C [Fd-3m], Mg on C's site next to Sn on C's site, charge +1, spin 1/2, about Cs symmetry, nucleus: C with 4 C at 1.53 to 1.54 Å, 2.37 Å from the atom with the most spin, mean of 2 alike
functional: DD-PBE0 on HSE06 geometries
isotropic HFCC for ¹³C: 8.06 MHz
axial component b of the carbon-13 hyperfine tensor (A∥ = a + 2b): 2.26 MHz
atomic spin population (Voronoi partitioning): 0.015 electrons

3C-SiC [F-43m], Be on Si's site, 3C polytype, charge 0, spin 1, about C2v symmetry, nucleus: C with 4 Si at 1.89 to 1.90 Å, 3.0 Å from the atom with the most spin, mean of 2 alike
functional: PBEsol on HSE06 geometries
isotropic HFCC for ¹³C: 4.05 MHz
axial component b of the carbon-13 hyperfine tensor (A∥ = a + 2b): 2.59 MHz
atomic spin population (Voronoi partitioning): 0.050 electrons

HZO (HfZrO4) [Pc], substitutional carbon impurity at the oxygen site complexed with a substitutional tungsten impurity at the hafnium site (C_{O}–W_{Hf}), polar orthorhombic phase, Hf and Zr in alternate (001) planes, charge +1, spin 1/2, on the O site with 2 Hf and 1 Zr at a mean 2.11 Å, about C1 symmetry, nucleus: C with 1 W at 1.85 Å, 1 Hf at 2.36 Å and 1 Zr at 2.36 Å, part of the defect and with the most spin
functional: r2SCAN on HSE06 geometries
remark: this charge is never the stable one; in a test radical the isotropic part was over 25% off the all-electron value
isotropic HFCC for ¹³C: 78.0 MHz
axial component b of the carbon-13 hyperfine tensor (A∥ = a + 2b): 46.8 MHz